PBEsol predicts that Si: the Si(001) surface with 2 Ge, 1 Sb and 1 Si added, structure 86f10c has a ΔE vs. initial structure of -1.75 eV.

PBEsol gives Al2O3: α-Al2O3 with 1 O and 1 H added, in charge state −1, structure db44da a ΔE vs. initial structure of -0.15 eV.

PBEsol gives BN: monolayer hexagonal BN with 2 N removed, structure 139919 a ΔE vs. initial structure of -3.37 eV.

PBEsol predicts that C: diamond with 3 C removed, in charge state −1, structure 9f344e has a ΔE vs. initial structure of 1.76 eV.

r²SCAN predicts that SiC: 4H-SiC with 2 O and 1 H added, structure 237e40 has a ΔE vs. initial structure of -4.27 eV.

PBEsol predicts that In2O3: In2O3 with 1 Al, 1 N and 2 H added, and 1 In removed, in charge state −1, structure a162a1 has a ΔE vs. initial structure of -3.30 eV.

PBEsol gives ZrO2: monoclinic ZrO2 with 1 Nb added, and 2 O and 1 Zr removed, in charge state +2, structure 5d61eb a ΔE vs. initial structure of -0.26 eV.

PBEsol predicts that HfO2: the (−111) surface of monoclinic HfO2 with 3 F and 3 H added, structure 7a54ce has a ΔE vs. initial structure of -0.78 eV.